Computed values

| Formula | Case | Functional | Remark | Result |
|---|---|---|---|---|
| SiMeCl3 adsorbed on Si0.5Ge0.5(100)-(2×1), with one H on each dimer atom | adsorbed without dissociation, 0.82/nm² | r²SCAN+rVV10 | one random arrangement of the alloy | shortest nonbonded distance from adsorbate Cl to surface H 2.97 Å; largest change in Si-Cl bond length on adsorption 0.006 Å; largest change in Si-C bond length on adsorption -0.001 Å; largest change in C-H bond length on adsorption 0.000 Å |
| neutral Ar atom interacting with a neutral Ba atom in vacuum | lowest electronic state found, relative to the separated-atom limit | scalar-relativistic Hartree-Fock | not checked against measurements | interaction energy (3.25 Å apart) 0.364 eV; interaction energy (3.5 Å apart) 0.264 eV; interaction energy (3.75 Å apart) 0.195 eV; interaction energy (4 Å apart) 0.142 eV |
| fragmentation of an isolated BCl(AsH3) molecule into BCl⁻ and AsH3 upon electron attachment | - | B2GP-PLYP-D3(BJ)//ωB97X-D3(BJ) | not checked against measurements; the neutral has a lower form | thermochemical threshold energy at 0 K 0.11 eV |
| amorphous indium gallium oxide with an atomic In:Ga ratio of 3:1 | O atom (bonded to 3 In and 1 Ga; 2.84 Å from the defect) at an O vacancy (charge 0; the missing O was bonded to 1 In and 2 Ga; nearest metals Ga at 1.6 Å, Ga at 1.9 Å, In at 2.0 Å, Ga at 3.2 Å and In at 3.2 Å) | r²SCAN | not checked against measurements; a learned potential made the glass; with the core hole its sign may differ | initial-state O 1s binding-energy shift (relative to its element's mean in the defect-free film) 0.20 eV; initial-state O 1s binding-energy shift (relative to the same atom without the defect) -0.22 eV |
| wurtzite AlN with Zn on 4.17% of the cation sites and Si on 4.17% of the cation sites | stress-free, one quasi-random Al44Zn2Si2N48 cell | r²SCAN+rVV10 | - | volume per cation site 20.74 Å³; c/a ratio 1.606; mean internal parameter u 0.3810 |
| the gas-phase reaction Cu(thd)2 → Cu(thd) + thd | thd: 2,2,6,6-tetramethyl-3,5-heptanedionato | a collision-limit estimate on PBE0-D3(BJ) | not checked against measurements | log10 of an upper bound on the high-pressure rate constant in s⁻¹ (200 °C) -14.1; log10 of an upper bound on the high-pressure rate constant in s⁻¹ (300 °C) -7.8; log10 of an upper bound on the high-pressure rate constant in s⁻¹ (400 °C) -3.4 |
| amorphous SiO2 with 4.1 OH per nm² | band of the antisymmetric Mo-Cl stretch of Cl bonded to Mo (mixed with the skeletal bend at Mo bonded to four Cl and two O; skeletal bend at Si bonded to four O; 2 modes per cell) at the reacting site before the step O-H* + O-MoCl4* → (O)2MoCl3* + HCl (earlier: MoCl5 binds at O-H and loses Cl as HCl), 1.5 nm² cell | r²SCAN+rVV10 | one small patch, and a learned potential made the glass | mean length of the stretching bonds 2.350 Å; Cartesian force constant between the bond's two atoms (along the bond) 7.9 eV/Å² |
| Al at the Σ11 (332) symmetric tilt grain boundary about [1-10] in bcc Mo | solute on the roomiest Mo site, 0.93 nm² of boundary per solute atom | r²SCAN | this method missed its lab check | segregation energy from a substitutional site in bulk Mo (negative if bound) 0.04 eV |
| amorphous Si3N4 surface with 4.3 NH2 nm⁻² and 4.3 NH nm⁻² | reaction BuNH2 → C4H11N* (in which the surface's N-Si bond parts; BuNH2 = butylamine), 10 Pa gas pressure, 1.16 nm² cell | transition-state theory on ωB97M-V//r²SCAN+rVV10 | r2SCAN+rVV10 missed its lab check on sticking probabilities; its edge-sharing tetrahedra may be unusually reactive; one patch of a glass that a learned potential made; other bonds change too; the slab has a lower form | log10 of the reverse rate constant in s⁻¹ (250 °C) -1.0 |
| aqueous-phase scission of the silicon–tin bond in Si(OH)3-SnH3 (a molecular model for SiGeSn) by the HF2⁻ ion | 3 additional explicit water molecules, 1 M etchant, associative mechanism | PBE0-D3(BJ)/SMD//B3LYP-D4 | this method missed its lab check; in ωB97M-V/SMD it lies below a neighboring minimum, so is no barrier from that side | Gibbs energy of the second transition state relative to the separated reactants (Si-Sn breaks, 25 °C) 26.0 kJ/mol |
| GeH4 on hydroxylated monoclinic HfO2(-111) with 2.3 terminal and 2.3 bridging OH per nm² | adsorbed without dissociation, 0.76/nm² | rev-vdW-DF2//r²SCAN+rVV10 | not checked against measurements | adsorption energy (negative if bound) -0.36 eV |
| Ge–Si bond oxidation in GeH(SiH3)(OH)-SiH3 (SiGe model cluster) by aqueous HO2⁻ | with 3 extra water molecules treated explicitly, 1 mol L⁻¹ etchant, oxidation via a multistep mechanism | ωB97M-V/SMD//B3LYP-D4 | this method missed its lab check | Gibbs energy of the reactant complex relative to the separated reactants (25 °C) 21.5 kJ/mol; Gibbs energy of the intermediate relative to the separated reactants (with the bond whole, 25 °C) 7.0 kJ/mol; Gibbs energy of the second transition state relative to the separated reactants (Ge-O forms, Ge-Si breaks and O-O breaks, 25 °C) 34.0 kJ/mol; Gibbs energy of the product complex relative to the separated reactants (25 °C) -449.4 kJ/mol |